First-principles data

Calculations on monoclinic BaCeCuS$_{4}$ (space group P2$_{1}$/m, no. 11) with DFT-r2SCAN yield a states at the Fermi level per eV per atom of its element (Ba 5d) of 0.007, a states at the Fermi level per eV per atom of its element (Ce 5d) of 0.020, a states at the Fermi level per eV per atom of its element (Ce 4f) of 0.83, a states at the Fermi level per eV per atom of its element (Cu 3d) of 0.093 and a states at the Fermi level per eV per atom of its element (S 3p) of 0.087.

With DFT-r2SCAN, we obtain for orthorhombic Ag$_{8}$Au$_{4}$Bi (space group Pmm2, no. 25) a states at the Fermi level per eV per atom of its element (Ag 4d) of 0.038, a states at the Fermi level per eV per atom of its element (Au 5d) of 0.072, a states at the Fermi level per eV per atom of its element (Bi 6s) of 0.041 and a states at the Fermi level per eV per atom of its element (Bi 6p) of 0.61.